Simulation summary

Q: What does PBE0@PBE give for a (010)-oriented surface of CdMg$_2$O$_3$ in Immm, orthorhombic (4.5 Å film)?
A: The electron affinity is 2.79 eV.

Q: What does HSE06@PBE give for a (110)-oriented surface of rock salt YN in Fm$\bar{3}$m, cubic (6.9 Å film)?
A: The electron affinity is 1.63 eV.